First-principles data

Compound	Symmetry	System	Theory	Energy difference ΔE with respect to the unstrained lattice [meV per atom]	Average of the two in-plane principal stresses (tension taken as positive) [GPa]
La3FeAl2O9	P4/mmm	-3.6% biaxial strain in the (001) plane, other dimensions held	PET-OMat-S (machine-learned potential)	43.83	-19.53